Simulation summary

Crystal; Space group; Theory; Remark; Result; experiment
Cu3CaO4; P4/mmm; DFT-r2SCAN; -; "largest atomic moment 0.66 μB; magnetisation 0.00 T; size of the spin polarisation at Fermi level 0.0 %; lead of parallel spins over the best other order -45.8 meV per magnetic atom"; -
Mn2TaN4; Fd-3m; DFT-r2SCAN; -; "largest atomic moment 3.10 μB; magnetisation 0.63 T; size of the spin polarisation at Fermi level 87 %; lead of parallel spins over the best other order -7 meV per magnetic atom"; -
Mo7O43P12; Amm2; r²SCAN+U; -; "largest atomic moment 1.66 μB; magnetisation 0.22 T"; -
CoTeO3 (cobalt tellurite); Pnma; r²SCAN+U; -; "largest atomic moment 2.61 μB; magnetisation 0.00 T; lead of parallel spins over the best other order -11 meV per magnetic atom"; -
TaU2N3; P63/mmc; DFT-r2SCAN; -; "largest atomic moment 1.64 μB; magnetisation 0.00 T; size of the spin polarisation at Fermi level 0.0 %; lead of parallel spins over the best other order -39 meV per magnetic atom"; -
BaFe2As2; I4/mmm; r²SCAN+rVV10; -; "largest atomic moment 2.88 μB; magnetisation 0.00 T; lead of parallel spins over the best other order -271 meV per magnetic atom"; ordered moment 0.87 μB (for Fe)
Li2FeSiO4; P2/c; r²SCAN+U; -; "largest atomic moment 3.40 μB; magnetisation 0.00 T; lead of parallel spins over the best other order -37 meV per magnetic atom"; -
ScGd2H3S3; P-62m; DFT-r2SCAN; -; "largest atomic moment 6.83 μB; magnetisation 0.00 T; lead of parallel spins over the best other order -2 meV per magnetic atom"; -
Rh3Mn4Te4; P-43m; DFT-r2SCAN; -; "largest atomic moment 4.15 μB; magnetisation 0.89 T; size of the spin polarisation at Fermi level 79 %; lead of parallel spins over the best other order 64 meV per magnetic atom"; -
Pd3O4; Pm-3n; DFT-r2SCAN; -; "largest atomic moment 0.11 μB; magnetisation 0.10 T; size of the spin polarisation at Fermi level 50 %; lead of parallel spins over the best other order 5 meV per magnetic atom"; -
PbNiCo3O8; C2/m; r²SCAN+U; -; "largest atomic moment 1.62 μB; magnetisation 0.00 T; lead of parallel spins over the best other order -22 meV per magnetic atom"; -
Fe2Mn3O6; C2/m; r²SCAN+U; -; "largest atomic moment 4.09 μB; magnetisation 0.48 T; lead of parallel spins over the best other order -151 meV per magnetic atom"; -
Pd3MnS4; P-43n; DFT-r2SCAN; -; "largest atomic moment 4.12 μB; magnetisation 0.00 T; size of the spin polarisation at Fermi level 0.0 %; lead of parallel spins over the best other order -45 meV per magnetic atom"; -
CdCo3N; Pm-3m; DFT-PBE; -; "largest atomic moment 1.05 μB; magnetisation 0.67 T; size of the spin polarisation at Fermi level 52 %; lead of parallel spins over the best other order 27 meV per magnetic atom"; -
WFeMn2O6; P1; r²SCAN+U; -; "largest atomic moment 4.16 μB; magnetisation 0.41 T; lead of parallel spins over the best other order -26 meV per magnetic atom"; -
CuGdLi8; Pmma; DFT-r2SCAN; the magnetic order is undecided; "largest atomic moment 7.20 μB; magnetisation 0.00 T; size of the spin polarisation at Fermi level 0.0 %; lead of parallel spins over the best other order -2 meV per magnetic atom"; -